Calculated properties

With HSE06 hybrid DFT, we obtain for Cs2Li4BiSb [Pmm2, #25] (remark: doubtful: it includes the strain energy of another functional's geometry) an enthalpy of mixing ΔH_mix from the Pmmn end members CsLi2Sb and CsLi2Bi of 0.810 meV per atom.